a-HfO2 slab with 6.7 surface OH per nm², bis(cyclopentadienyl)ruthenium adsorbed, 1.19 nm² surface unit cell by ωB97M-V//r2SCAN+rVV10 (remark: not checked against measurements; one patch of a glass that a learned potential made) => molecular adsorption energy (negative if bound) -1.16 eV
reaction Rh(MeCp)* → Rh* + (MeCp)* on Rh(211) by optB88-vdW//rev-vdW-DF2 (remark: the same calculation in rev-vdW-DF2 missed its lab check) => intrinsic activation energy of the surface step, from the adsorbed reactant 0.47 eV
Ruddlesden-Popper phase Sr3Ti2O7, space group I4/mmm, zero stress by r2SCAN+rVV10 (remark: not checked against measurements) => ⟨Sr–X⟩ bond length 2.689 angstrom, length of the shortest bond to any strontium atom 2.473 angstrom, effective coordination number of Sr 9.8, Δr_max(Sr) from the ideal site 0.02 angstrom, ⟨Ti–X⟩ bond length 1.952 angstrom, length of the shortest bond to any titanium atom 1.946 angstrom
NiAl in Pm-3m, Co diffusion by exchange with a vacancy, occupying the Al lattice site, associated with a missing Al atom by RPBE on r2SCAN geometries (remark: not checked against measurements; an upper bound; activation energies built on it missed their lab check) => migration energy for three-dimensional diffusion 1.75 eV, highest saddle-point energy for solute jumps, relative to the most stable solute–vacancy pair 0.93 eV